Calculated properties

With GGA-PBEsol, we obtain for a (110)-oriented ZrNiGe half-Heusler surface (6.2 Å slab) a surface energy γ of 2.3 J/m2.
Calculations on a (100)-oriented surface of copper(II) tantalate (CuTa2O6) (Imm2) (5.7 Å slab) with r²SCAN yield an IP of 6.7 eV.
With r²SCAN, we obtain for a neutral Mg vacancy defect (Vac_{Mg}) in Mg2ZrO4 (Fd-3m) (28 atoms/cell) a mean radial displacement of the defect's first coordination shell (positive outward) of 0.208 angstrom and a largest host-atom relaxation distance of 0.260 angstrom.
Calculations on Zn incorporated on the Cu sublattice (Zn_{Cu}) (next to 4 As and 6 Cu) in CaCu4As2 (R-3m) (1 out of 16) with GGA-PBEsol yield a D(E) averaged from about 0.4 eV below to about 0.4 eV above EF of 0.203 states/eV per atom.
With GGA-PBEsol, we obtain for the (11-20) surface of In3Ga2PSb4 (R3m) (6.6 Å film) a computed bandgap of 0.2 eV.
Calculations on CoNi5 (P4/mmm) with GGA-PBEsol yield a compression modulus of 234 GPa.
Calculations on a neutral O vacancy defect (Vac_{O}) (site 1 of 2) in H3CuZnO3Cl (P21/m) (36 atoms/cell) with PBEsol+U yield a computed largest energy gap near the Fermi level of 1.387 eV and a computed energy separation between the highest filled and lowest empty states of 1.305 eV.
With DFT-LDA, we obtain for a (010)-oriented Zn2HfO4 surface (Pbam) (4.8 Å slab) a computed bandgap of 2.8 eV.
Calculations on UAu2Al2 (Cmme) with DFT-LDA (remark: not the ground state) yield a total magnetic moment per atom of 0.4 μ_B/atom.
With LDA+U, we obtain for a (110)-oriented VGaO3 surface (Cmcm) (9.0 Å slab) (remark: not the ground state) an IP of 5.9 eV.
Calculations on a neutral Ba vacancy defect (Vac_{Ba}) (site 2 of 2) in Ba3Ti2MnO9 (P-3m1) (30 atoms per supercell, pure elements as reference) with BLYP (remark: doubtful: it includes the strain energy of another functional's geometry) yield a defect formation energy of 8.0 eV.
Calculations on BaMnN3 (Cmcm) with GGA-PBEsol yield a D(E) averaged from about 0.2 eV below to about 0.2 eV above EF of 0.454 states/eV per atom.
With GGA-PBEsol, we obtain for a neutral Ti vacancy defect (Vac_{Ti}) (15-fold site) in Ti4N (Cmmm) (30 atoms/cell) a D(E) averaged from about 0.4 eV below to about 0.4 eV above EF of 1.055 states/eV per atom.
With OFR2, we obtain for InGa3Sb4 (Pm) a computed energy separation between the highest filled and lowest empty states of 0.000 eV.
With rev-vdW-DF2, we obtain for Mo3S2Se3Te (Cm) (remark: doubtful) a me* of 0.61 m_e.
Calculations on Sb incorporated on the Cd sublattice (Sb_{Cd}) (site 1 of 4) in Cd4Zn2S5Se (P3m1) (1 out of 12) with GGA-PBEsol (remark: doubtful: the moment doesn't fit the electron count, so bands are partly filled on this k-mesh) yield a total spin magnetic moment of the cell of 0.778 μB and a largest on-site spin moment of 0.161 μB.
Calculations on a sheet of Zr2NbSe6 (C2/m) (2 layers) with HSE03 yield a computed bandgap of 0.0 eV.
Calculations on the (311) surface of Te (Pm-3m) (10.5 Å film) with r²SCAN yield a workfunction of 4.9 eV. When Te (P3121) is measured, the work function is 4.72 eV.
With HSE, we obtain for the (001) surface of Sr3ZnIn (Cmcm) (8.5 Å film) a D(E) averaged from about 0.2 eV below to about 0.2 eV above EF of 0.657 states/eV per atom.
Calculations on the (100) surface of Ag8As (I4/mmm) (17.3 Å film) with r2SCAN+SOC yield a workfunction of 4.1 eV.
With HSE, we obtain for a (11-20)-oriented Ga2Al2NP3 surface (R3m) (7.3 Å slab) a computed bandgap of 2.3 eV.
Calculations on Zn substituting for Ga in Mo3GaSe3 (P63/m) (1 in 4) with SevenNet-l3i5 (machine-learned potential) yield a substitution energy of 0.5 eV.
With GGA-PBEsol, we obtain for silver indium diselenide (AgInSe2) (R3m) a D(E) averaged from about 0.2 eV below to about 0.2 eV above EF of 0.181 states/eV per atom and a mean magnitude of the group velocity on the Fermi surface of 2.845 10⁵ m/s.
Calculations on a neutral O vacancy defect (Vac_{O}) (site 3 of 4) in Rb4CuSi2O7 (P-1) (28 atoms per supercell, pure elements as reference) with r2SCAN+D4 (remark: doubtful: it includes the strain energy of another functional's geometry) yield a defect formation energy of 5.8 eV.